Computed values

HSE06 on r2SCAN geometries run on amorphous InGaZnO4, Zn atom (neighbours O at 1.94, 1.95 and 2.01 Å; nearest metal Ga at 2.90 Å; 1.91 Å from the defect) at an O vacancy (charge +1; the missing O was bonded to 2 Ga and 2 Zn; nearest metals Ga at 1.6 Å, Zn at 1.9 Å, Zn at 2.4 Å, Ga at 2.4 Å and Zn at 3.5 Å) (remark: a learned potential made the glass; this form is never the stable one in HSE06) finished: s-orbital spin population in the atom's PAW sphere = 0.047 electrons, p spin population ρ_p inside the atom's PAW sphere = 0.048 electrons, on-site d spin population (PAW sphere) = 0.008 electrons